## an O vacancy near the interface of amorphous HfO2 on amorphous In2O3, 1.6 Å into the amorphous In2O3 from interface 2, total charge +1, reaction: H in the O vacancy → the vacancy + H on a nearby anion
HISS + transition-state theory with a kT/h prefactor results
remark: one path at one site in one model; an end point may not be fully relaxed; not checked against measurements
log10 of the zero-point-corrected forward rate per second (at 125 °C): 0.9
log10 of the zero-point-corrected forward rate per second (at 400 °C): 6.0

## S substituting for Sc at the coincidence interface of Al3Sc(111) with two sheets of graphene, one solute atom per 0.87 nm², matched at 3:16 surface cells, rotated by 30°, graphene strained by 1.8% and 1.8%
RPBE+D4 results
remark: not checked against measurements; an idealized interface, with no sites tried inside the graphene; the solute relaxes over 1 Å off that site
segregation energy from a substitutional site in bulk Al3Sc (negative if bound) (most stable site): -1.49 eV

## low-density amorphous InGaZnO<sub>4</sub> (5.53 g/cm³) with one O atom replaced by F, mean over sites, Fermi level at the conduction band minimum, against ½F2 and ½O2
DD-PBE0 results
remark: a learned potential made the glass; not checked against measurements
formation energy (charge +1): -0.44 eV

## aqueous cleavage of the Si-N bond of Si(NH2)3-NH2 (a cluster model of silicon nitride) by H2O2 (keeping its O-O bond), 3 further explicit waters, etchant at 1 mol/L, associative path
r2SCAN-D4/SMD//B3LYP-D4 results
remark: this method missed its lab check; ωB97M-V's Si-N barriers are far below those from measured etch rates
Gibbs energy barrier at 25 °C (largest rise from the reactants or any minimum reached first): 42.1 kJ/mol
log10 of the Eyring rate per bond in s⁻¹ (25 °C, 1 mol/L of etchant): 5.4

## wolfram [Im-3m], step edge parallel to [001] between (110) terraces, unreconstructed, one layer high, from the vicinal (210) surface with terraces 6.7 Å wide, for the W atom with 8 neighbours within 3.28 Å
PBEsol results
outward displacement from the bulk site (normal to the vicinal surface): -0.20 Å
mean change in its bond lengths from the bulk: -3.0 %
centre of its occupied d states (relative to the Fermi level): -2.20 eV

## Cl in place of one Al atom in the top plane of the Al/Ir-terminated IrAl(110) surface, Cl relaxes off the site
rev-vdW-DF2 results
height of Cl above the clean surface's top atoms: 1.26 Å
displacement of Cl from the lattice site: 1.74 Å
distance from Cl to the nearest Al: 2.35 Å
distance from Cl to the nearest Ir: 2.65 Å
Bader charge of Cl: -0.58 e
largest displacement of a host atom: 0.16 Å

## (101) face of low cristobalite (SiO<sub>2</sub>) bearing 4.9 F atoms per nm², etch step (*O)3SiF + HF(g) + HF(g) → (*O)2SiF2 + *OH + HF(g) (HF breaking the Si-O back bond, with a second HF as the proton's relay), 1.63 nm² cell
r2SCAN+rVV10 results
remark: this method missed its lab check on barriers
activation barrier (from the adsorbed state): 0.95 eV
transition-state energy (relative to the separated reactants): 0.20 eV
reverse barrier (from the adsorbed products): 0.53 eV

## 3C-SiC [F-43m], Mn on Si's site
HSE06 results
remark: this method missed its lab check on levels
zero phonon line (hole capture at charge 0): 1.15 eV
relaxation energy (hole capture at charge 0): 0.35 eV
mean phonon energy (hole capture at charge 0): 78 meV
lower bound on the Huang Rhys factor (hole capture at charge 0): 4.4
classical barrier to nonradiative capture (hole capture at charge 0): 0.46 eV
emission peak if radiative (hole capture at charge 0): 0.80 eV

## monoclinic HfO<sub>2</sub>(-111) hydroxylated to 2.3 bridged and 2.3 terminal OH groups/nm², Cl atom (bonded to Hf of the surface; accepting an H bond from O) of reacted SiCl4 (split into Cl3Si (on Hf and O) and Cl (on Hf)), coverage 0.76 per nm²
r2SCAN ΔSCF on r2SCAN+rVV10 geometries results
remark: not checked against measurements; other products may be lower
core-level Cl 2p3/2 binding-energy shift (relative to Cl bonded to Si in gaseous SiCl4): -3.98 eV
initial-state part of the Cl 2p3/2 shift (relative to Cl bonded to Si in gaseous SiCl4): -2.49 eV
final-state (screening) part of the Cl 2p3/2 shift (relative to Cl bonded to Si in gaseous SiCl4): -1.49 eV

## gas-phase dissociative ionization e⁻ + CH2OMe → HCHO⁺ + CH3 + 2 e⁻, parent molecule: methoxymethyl radical
B2GP-PLYP-D3(BJ)//ωB97X-D3(BJ) results
remark: not checked against measurements
thermochemical threshold energy at 0 K: 11.15 eV

## formation of WF<sub>4</sub> and HF from WF<sub>5</sub> and a free H atom via gas-phase abstraction
PBE0-D3(BJ)//ωB97X-D3(BJ) results
remark: the same calculation in ωB97M-V missed its lab check on transition metals' reaction enthalpies; strong spin-orbit coupling is left out
reaction enthalpy at 298 K: -92.4 kJ/mol

## clean (110) facet of Mo, reaction Mo(PhEt)2 → Mo(PhEt)* + PhEt* (Mo(PhEt)2 = bis(ethylbenzene)molybdenum) at a full inhibitor layer of butylphosphonic acid (bound by BuPO3H2 → PC4H10O3* + ½ H2; 5.9 per nm²), 1.54 nm² cell, gas at 10 Pa
transition-state theory on rev-vdW-DF2//r2SCAN+rVV10 results
remark: not checked against measurements; a structure isn't fully relaxed; a surface atom is drawn up, over an unknown barrier; from a constrained structure, not a true saddle; its electronic state is in doubt; with estimated vibrations
log10 of the rate constant of the reaction from the adsorbed state in s⁻¹ (250 °C): -72.2

## amorphous form of In<sub>2</sub>O<sub>3</sub>, In atom (bonded to 5 O and 1 H; to 6 O without the defect; 1.97 Å from the defect) at an O vacancy holding two H (charge 0; as two H on metals; the missing O was bonded to 4 In; nearest metals In at 2.0 Å, In at 2.2 Å, In at 2.3 Å, In at 2.6 Å and In at 3.7 Å)
LAK on r2SCAN geometries results
remark: such values missed their lab check, which had only other elements; a learned potential made the glass; the sign means little, as η is near 1
quadrupole coupling C_Q of ¹¹⁵In: -241 MHz

## tetragonal (P42/nmc) HfO<sub>2</sub> co-doped with Gd on 6.25% and Ce on 3.12% of the cation sites, with compensating vacancies on 1.56% of the O sites, stress-free, one quasi-random Hf29Gd2CeO63 cell
r²SCAN results
remark: not checked against measurements; the tetragonal cell is distorted, and is tetragonal only on average; the cell is held, and may deform if free
mean optical permittivity: 4.74

## gas-phase insertion WH2Cp2 + SiH2 → WH(SiH3)Cp2
transition-state theory with Eckart tunneling on ωB97M-V//ωB97X-D3(BJ) results
remark: this method missed its lab check on rates; in ωB97M-V at 300 °C it's limited by collisions, so only an upper bound; overstated, as the saddle lies below the reactants; may be far slower at low pressure
log10 of the reaction probability per collision (100 °C, high-pressure limit): 0.0
log10 of the reaction probability per collision (200 °C, high-pressure limit): 0.0
log10 of the reaction probability per collision (300 °C, high-pressure limit): -0.1
log10 of the reaction probability per collision (400 °C, high-pressure limit): -0.5

## reactant-side complex along the gas-phase reaction path from MoOCl<sub>4</sub> + SiF(OH)(OSiH<sub>3</sub>)<sub>2</sub> to MoO(OSiF(OSiH<sub>3</sub>)<sub>2</sub>)Cl<sub>3</sub> + HCl, singlet; second reactant: a molecular model of a silanol beside a fluoride; surface modeled: silica
ωB97X-D3(BJ) results
Mo-Cl distance (bond that the reaction breaks): 2.30 Å
Mo-Cl Mayer bond order (bond that the reaction breaks): 1.05
H-O distance (bond that the reaction breaks): 0.97 Å
H-O Mayer bond order (bond that the reaction breaks): 0.90
Mo-O distance (bond that the reaction forms): 2.42 Å
Mo-O Mayer bond order (bond that the reaction forms): 0.20

## Ir(111), with a quarter layer of O in fcc hollows (2×2), Si atom (in HISi; bonded to H and I, and to O and Ir of the surface) of reacted SiH2I2 (split into HISi (on Ir and O), OH (with O from the slab, with no bond to the surface) and I (on Ir)), coverage 0.98 per nm²
PBEsol ΔSCF on r2SCAN+rVV10 geometries results
remark: not checked against measurements; other products may be lower
core-level Si 2p3/2 binding-energy shift (relative to Si bonded to 2 H and 2 I in gaseous SiH2I2, after adding the adsorbate-free surface's work function): -1.85 eV

## diamond cubic elemental silicon [Fd-3m], Sn–vacancy pair (Sn<sub>Si</sub>–V<sub>Si</sub>), charge -1, spin 1/2, about C2h symmetry, nucleus: Si with 4 Si at 2.35 to 2.36 Å, 3.9 Å from the atom with the most spin, mean of 4 alike
HSE06 results
remark: sensitive to the k-mesh; the isotropic part lacks core polarization
principal ²⁹Si hyperfine value (smallest in size): -5.72 MHz
principal ²⁹Si hyperfine value (middle in size): -5.91 MHz
principal ²⁹Si hyperfine value (largest in size): -12.8 MHz

## gas-phase ion-pair formation e⁻ + AlH2(OiPr) → AlH2⁻ + OiPr⁺ (rearranged) + e⁻
PBE0-D3(BJ)//ωB97X-D3(BJ) results
remark: not checked against measurements
thermochemical threshold energy at 0 K: 9.38 eV

## hafnon (hafnium(IV) silicate), Si antisite on the Hf site, in its lowest form at each charge
r²SCAN results
remark: the supercell may bias an open shell's anisotropy; not checked against measurements
lowest principal value of the elastic dipole (positive if it expands the crystal) (charge -1, Fermi level at the valence band top): -0.7 eV
middle principal value of the elastic dipole (positive if it expands the crystal) (charge -1, Fermi level at the valence band top): 4.0 eV
highest principal value of the elastic dipole (positive if it expands the crystal) (charge -1, Fermi level at the valence band top): 8.7 eV

## amorphous In-Ga-Zn-O (In:Ga:Zn = 3:1:2)
r²SCAN results
remark: a learned potential made the glass
mean In-O bond length: 2.181 Å
mean Ga-O bond length: 1.888 Å
mean Zn-O bond length: 2.011 Å
mean coordination number of In: 5.48
mean coordination number of Ga: 4.30
mean coordination number of Zn: 4.22

## hydroxylated α-Al2O3(0001), with 15.3 bridging OH per nm², reaction O-H* + (O)2MoF4* → (O)3MoF3* + HF (later ligand exchange; following O-H* + MoF6 → O-MoF5* + HF and then O-H* + O-MoF5* → (O)2MoF4* + HF; the grafted Mo is bonded to two O and one OH of the surface), 1.37 nm² cell
r2SCAN+rVV10 results
remark: this method missed its lab check on barriers
activation barrier: 0.80 eV
reverse barrier (from the adsorbed products): 0.45 eV
overall barrier (largest rise from any state to a later one, desorption included): 1.06 eV

## free-standing (001) slab of polar orthorhombic (Pca21) ZrO<sub>2</sub> with 6 cation layers, polar axis c, with 1 H2O taken up on each face and 1 × (H⁺ taken off on the positive face and H⁺ added on the negative face) per 27 Å² cell
r2SCAN+rVV10 results
remark: not checked against measurements
polar displacement in the film's middle as a share of the bulk's (along the bulk's direction): 109 %
polar displacement of the cations relative to the anions in the film's middle (in-plane magnitude): 0.011 Å
polar displacement of the cations relative to the anions in the film's middle (toward the positive face): 0.316 Å

## transition state of the gas-phase reaction Mo(CO)5 + SiH3OH → MoH(OSiH3)(CO)5, singlet path; second reactant: a molecular model of a lone silanol, in its smallest model; surface modeled: silica
ωB97X-D3(BJ) results
H-O distance (breaking bond): 1.55 Å
H-O Mayer bond order (breaking bond): 0.19
Mo-H distance (forming bond): 1.71 Å
Mo-H Mayer bond order (forming bond): 0.50
Mo-O distance (forming bond): 2.19 Å
Mo-O Mayer bond order (forming bond): 0.47

## CH<sub>3</sub>CH<sub>2</sub>CH<sub>2</sub>* dissociation to CH<sub>3</sub>CH<sub>2</sub>CH* + H* on the TiN(100) surface exposing both N and Ti
harmonic transition-state theory on optB88-vdW//rev-vdW-DF2 results
remark: the same calculation in rev-vdW-DF2 missed its lab check on barriers
log10 of the forward rate constant in s⁻¹ (200 °C): -8.2
log10 of the forward rate constant in s⁻¹ (300 °C): -4.7
log10 of the forward rate constant in s⁻¹ (400 °C): -2.3
log10 of the backward rate constant in s⁻¹ (300 °C, per site at unit coverages): 7.1

## gas-phase ion-pair dissociation e⁻ + RuBr<sub>2</sub> → RuBr⁺ + Br⁻ + e⁻
ωB97M-V//ωB97X-D3(BJ) results
remark: not checked against measurements
thermochemical threshold energy at 0 K: 8.10 eV

## β-Si<sub>3</sub>N<sub>4</sub>(0001) bearing 6.0 NH<sub>2</sub> groups and 6.0 NH groups per nm², reaction N-MoCl4* + NH3 → N-MoCl3(NH2)* + HCl (co-reactant's ligand exchange; following N-H* + MoCl5 → N-MoCl4* + HCl; the grafted Mo is bonded to one N of the surface; one surface proton has also moved), 1.50 nm² cell
RPBE//r2SCAN+rVV10 results
remark: r2SCAN+rVV10 missed its lab check on barriers
activation barrier (from the adsorbed state): 1.09 eV
transition-state energy (relative to the separated reactants): 0.74 eV

## wurtzite polymorph of AlN with 2.08 vacancies per 100 cation sites charge-balanced by 2.08 vacancies per 100 N sites, stress-free, Al47N47 cell, uniform polarization reversal through the layered hexagonal structure
r2SCAN+rVV10 results
volume per cation site (at the transition state): 19.70 Å³
c/a ratio (at the transition state): 1.305
calculated band gap (at the transition state): 1.61 eV

## the gas-phase reaction TaF4(OEt) → TaHF4 + MeCHO
ωB97M-V//PBE0-D3(BJ) results
remark: not checked against measurements; the saddle lies below the separated products
activation enthalpy at 298 K (one step): 181.8 kJ/mol
Gibbs energy of activation at 298 K and 1 bar (one step): 185 kJ/mol
Gibbs energy of activation at 500 K and 1 bar (one step): 186 kJ/mol
Gibbs energy of activation at 700 K and 1 bar (one step): 186 kJ/mol

## gas-phase dissociation Zr(MeCp)Me(OMe) → ZrMe(OMe) + MeCp
PBE0-D3(BJ)//ωB97X-D3(BJ) results
remark: not checked against measurements; a ground state's spin is unsure
bond dissociation energy at 0 K: 4.52 eV

## clean Si(001)-(2×1) with a single subsurface As dopant atom just under the site, reaction PH3(g) → PH2* + H* (dissociative adsorption) at the two atoms of one dimer (bare Si and bare Si), 2.36 nm² cell
transition-state theory on rev-vdW-DF2//r2SCAN+rVV10 results
remark: r2SCAN+rVV10 missed its lab check on barriers
log10 of the rate constant of crossing the barrier in s⁻¹ (from the adsorbed state, 800 °C): 9.4
log10 of the rate constant of crossing the barrier in s⁻¹ (from the adsorbed state, 1000 °C): 9.9

## vacant Cu site on the (20-1) surface of C2/m-phase CuAl with mixed Al/Cu termination, ideal cut, cell with β = 125°
PBEsol + transition-state theory with r2SCAN vibrations results
remark: the same calculation in r2SCAN missed its lab check on pure metals' adatoms; a lower path may exist; a lower form of the defect may exist; another, rearranged cut of this plane is lower; this ideal face wouldn't be stable in equilibrium
log10 of the defect's own diffusion coefficient in cm²/s at 300 °C (along [0-10]): -13.0
log10 of the surface mass-transport diffusivity δD in cm³/s at 100 °C (along [0-10], stoichiometric crystal): -29.6
log10 of the surface mass-transport diffusivity δD in cm³/s at 300 °C (along [0-10], stoichiometric crystal): -22.3
log10 of the surface mass-transport diffusivity δD in cm³/s at 400 °C (along [0-10], stoichiometric crystal): -20.3